When an H atom (neighbours In at 1.93 Å (which has 5 O), In at 2.16 Å (4 O); nearest O at 2.61 and 2.76 Å) at an O vacancy holding two H (charge +2; as one H on metal and a hydroxyl; the missing O was bonded to 4 In; nearest metals In at 2.1 Å, In at 2.3 Å, In at 2.6 Å, In at 2.6 Å and In at 3.3 Å) in amorphous In-Ga-Zn oxide (In:Ga:Zn = 4:2:3) is calculated with HSE06 on r²SCAN geometries (remark: such values missed their lab check, which had only other elements; a learned potential made the glass), the C_Q (e²qQ/h) of ²H is 0.028 MHz and the quadrupolar asymmetry parameter η<sub>Q</sub> is 0.41.
We ran LAK on r²SCAN geometries on an H atom (neighbours In at 1.85 Å (which has 5 O), In at 2.14 Å (4 O); nearest O at 2.56 and 2.78 Å) at an O vacancy holding one H (charge -1; as H on metal; the missing O was bonded to 3 In; nearest metals In at 2.1 Å, In at 2.1 Å, In at 3.1 Å, In at 3.6 Å and Ga at 3.7 Å) in amorphous indium gallium zinc oxide with an atomic ratio of In:Ga:Zn = 10:1:1 (remark: such values missed their lab check, which had only other elements; a learned potential made the glass; it may ionize in a larger cell; metals trap two of the electrons, and in HSE06 such forms are almost never as stable as charge +1; includes a lasting rearrangement of the glass) and found that its C_Q (e²qQ/h) of ²H is 0.039 MHz and its quadrupolar asymmetry parameter η<sub>Q</sub> is 0.52.